(001) TaMoB surface (No. 63), film thickness 4.7 Å
functional: r2SCAN+rVV10+SOC
work function: 4.12 eV

(0001) Mn₂Ga₂Sn surface (No. 164), film thickness 14.9 Å
functional: vdW-DF-C09
work function: 4.51 eV

(101̄0) KTl surface (No. 194), film thickness 13.9 Å
functional: r2SCAN+SOC
work function: 2.37 eV

(001) Hf₂Ti₂N₃ surface (No. 12), film thickness 15.2 Å
functional: HSE
work function: 3.39 eV

(110) AuInSb surface (No. 216), film thickness 11.8 Å
functional: r2SCAN-L
work function: 4.32 eV

(101) Zr₂NbSi₂ surface (No. 127), film thickness 11.4 Å
functional: r2SCAN+D3(BJ)-ATM
work function: 3.61 eV

(100) In₄GaTe₅ surface (No. 71), film thickness 8.6 Å
functional: HSE
work function: 4.50 eV

(010) VWAsP surface (No. 31), film thickness 11.4 Å
functional: LDA
work function: 4.82 eV

(112̄0) ZrPtGe surface (No. 186), film thickness 6.4 Å
functional: r2SCAN+SOC
work function: 4.40 eV

(110) Ta₄NbIr₅ surface (No. 123), film thickness 8.1 Å
functional: GGA-PBEsol
work function: 4.75 eV

(010) YZr₂Ga surface (No. 63), film thickness 10.3 Å
functional: LDA
work function: 3.12 eV

Ta2W2MoS10 (Cm), sheet, 2 layers
functional: r2SCAN+SOC
work function: 5.75 eV

(110) L21-TiNi₂Al surface, film thickness 4.1 Å
functional: r2SCAN+rVV10
work function: 4.40 eV

(001) Ag₃Al surface (No. 15), film thickness 11.7 Å
functional: HSEsol
work function: 4.68 eV

(100) Mg₂LaZn₂ surface (No. 139), film thickness 6.5 Å
functional: HSE
work function: 3.24 eV

CrAl3, (0001) film, about 9 Å thick, with Ga for the outermost Al
functional: HSE12s
remark: doubtful
work function: 4.13 eV